compound  symmetry  case  functional  result
CsBeAsO₄  Pna2₁  (2 1 0) surface  DFT-r2SCAN  surface energy 0.5 J/m²
mercury bismuth antimonide (HgBiSb)  P3m1  (11-20) surface  DFT-r2SCAN  work function 4.1 eV
silver cadmium aluminum telluride (AgCdAlTe₃)  Cm  -  the study of doping limits (r²SCAN, against HSE06's band edges)  n-type doping limit below the conduction-band bottom 0.44 eV; p-type doping limit above the valence-band top -0.02 eV
intermetallic Sc₂ZrCo  Cmcm  -  DFT-r2SCAN  shear modulus 30 GPa; Young's modulus 81 GPa